Si(110) surface covered with SiO2, Si dangling bond (backed by three Si, a centre of the Pb family) near the interface, 0.9 Å into the Si from interface 1, total charge 0, reaction: Si• + HCl → Si-Cl + H by r2SCAN+rVV10 (remark: one path at one site in one model; not checked against measurements) => energy of the separated products relative to the separated reactants 0.50 eV
N dangling bond bonded to two Al and one Ga, close to the interface of Si3N4 on polar Al0.25Ga0.75N faces, 0.8 Å into the Al0.25Ga0.75N from interface 2, the N face, (000-1), of Al0.25Ga0.75N against Si3N4, total charge 0, reaction: N• + H2 → N-H + H by r2SCAN meta-GGA (remark: one path at one site in one model; not checked against measurements) => energy of the separated products relative to the separated reactants -0.07 eV
SiO2 on biaxially strained Si0.75Ge0.25(110) (in-plane lattice constant of Si), Si dangling bond (backed by three Si, a centre of the Pb family) near the interface, 0.7 Å into the Si0.75Ge0.25 from interface 2, total charge 0, reaction: Si• + HF → Si-F + H by HSE06 hybrid DFT (remark: one path at one site in one model; not checked against measurements) => energy of the separated products relative to the separated reactants 0.60 eV